Simulation summary

Calculations on trigonal Ba<sub>2</sub>SrO<sub>3</sub> (space group P-3m1) with DFT-PBE yield a cell length a of 3.871 Å and a lattice constant c of 9.515 Å.